With r2SCAN, we obtain for LiLaMg2 (Cmcm) a clean-limit coherence length (r2SCAN) of 591 nm, a defect-free London length λL with the r2SCAN functional of 93 nm, an electron–phonon coupling constant times mean square phonon energy of 127 meV² and an α²F-weighted log-average phonon energy from r2SCAN of 9.8 meV.
Calculations on ZrGe3 (Cmcm) with r2SCAN yield a clean-limit coherence length (r2SCAN) of 1452 nm, an intrinsic London penetration depth of 58 nm, an electron–phonon coupling constant times mean square phonon energy in r2SCAN of 145 meV² and an α²F-weighted log-average phonon energy from r2SCAN of 16.2 meV.
With r2SCAN, we obtain for Ti3MoC3 (Cmcm) a clean-limit coherence length (r2SCAN) of 2001 nm, a defect-free London length λL with the r2SCAN functional of 77 nm, an electron–phonon coupling constant times mean square phonon energy in r2SCAN of 679 meV², an α²F-weighted log-average phonon energy from r2SCAN of 30.3 meV and a Jd (clean limit) of 1 MA/cm².
Calculations on ZnTi6N4 (Cmcm) with r2SCAN yield a clean-limit coherence length (r2SCAN) of 399 nm, a defect-free London length λL with the r2SCAN functional of 87 nm, an electron–phonon coupling constant times mean square phonon energy in r2SCAN of 634 meV² and a logarithmic average phonon frequency ω_log of 31.2 meV.
Calculations on Er4Pt3Ga (Pmm2) with r2SCAN yield a clean-limit coherence length (r2SCAN) of 1604 nm, a defect-free London length λL with the r2SCAN functional of 65 nm, an electron–phonon coupling constant times mean square phonon energy in r2SCAN of 54 meV², an α²F-weighted log-average phonon energy from r2SCAN of 9.1 meV and a Jd (clean limit) of 1 MA/cm².
Calculations on Ti4N3 (C2/m) with r2SCAN yield a clean-limit coherence length (r2SCAN) of 530 nm, a defect-free London length λL with the r2SCAN functional of 62 nm, an electron–phonon coupling constant times mean square phonon energy in r2SCAN of 787 meV² and a logarithmic average phonon frequency ω_log of 35.4 meV.